{"formula": "cubic ZrC", "sg": "Fm-3m", "case": "In solute, rich limits from the elemental reference phases or the onset of spontaneous vacancy formation, neglecting secondary compound phases", "xc": "optB86b-vdW on r2SCAN geometries", "remark": "the same calculation in r2SCAN missed its lab check; this route is in doubt", "Q (V_Zr mechanism, equilibrium, Zr-rich, from the most stable site) [eV]": 11.05, "equilibrium activation energy for diffusion by the Zr vacancy mechanism, relative to its most stable site (C-rich limit) [eV]": 8.95}